First-principles data

Within r2SCAN+rVV10 with HSE06 band edges, Pnnm CuSe2(010) on Fm-3m ZrO2(110) (remark: this method failed a lab check: a barrier's change between two metals on one substrate) is found to have an electron barrier of 3.92 eV and a hole barrier of 1.07 eV.
Within r2SCAN+rVV10 with HSE06 band edges, an Ag(111)/Th3N4(0001) Schottky contact (remark: this method failed a lab check: a barrier's change between two metals on one substrate) is found to have an electron barrier of 0.742 eV and a hole barrier of 1.49 eV.
Within r2SCAN+rVV10 with HSE06 band edges, an Yb3Si5(10-10)/hexagonal CdSe(10-10) Schottky contact (remark: this method failed a lab check: a barrier's change between two metals on one substrate) is found to have an electron barrier of -0.116 eV and a hole barrier of 1.57 eV.
Within r2SCAN+rVV10 with HSE06 band edges, Pm-3m VTc(110) on R-3c Ba3W2O9(01-12) (remark: this method failed a lab check: a barrier's change between two metals on one substrate) is found to have an electron barrier of 0.910 eV and a hole barrier of 4.01 eV.
Within r2SCAN+rVV10 with HSE06 band edges, a Co2Si(100)/AlP(110) Schottky contact (remark: this method failed a lab check: a barrier's change between two metals on one substrate) is found to have an electron barrier of 0.902 eV and a hole barrier of 1.36 eV.
Within r2SCAN+rVV10 with HSE06 band edges, a ScB12(100)/BaO2(001) Schottky contact (remark: this method failed a lab check: a barrier's change between two metals on one substrate) is found to have an electron barrier of 0.626 eV and a hole barrier of 3.23 eV.
Within r2SCAN+rVV10 with HSE06 band edges, a TaN(10-11) [P-62m]/BeS(100) Schottky contact, lattice match 2 (remark: this method failed a lab check: a barrier's change between two metals on one substrate) is found to have an electron barrier of 1.82 eV and a hole barrier of 2.25 eV.
Within r2SCAN+rVV10 with HSE06 band edges, 1L ZrSe2 in contact with RuO2(110) (remark: this method failed a lab check: a barrier's change between two contacts, against spectra) is found to have an electron barrier of 0.575 eV and a hole barrier of 0.467 eV.